{"compound": "cubic boron nitride", "system": "Si substitutional on B adjacent to a B vacancy, charge 0, spin 1, about Cs symmetry, nucleus: B with 4 N at 1.51 to 1.58 Å, 4.1 Å from the atom with the most spin, mean of 2 alike", "method": "DD-PBE0 on HSE06 geometries", "¹¹B isotropic HFCC [MHz]": -6.30, "dipolar hyperfine coupling T of ¹¹B (A∥ = a_iso + 2T) [MHz]": 1.26, "integrated spin magnetization in the atom's Voronoi volume [electrons]": -0.002}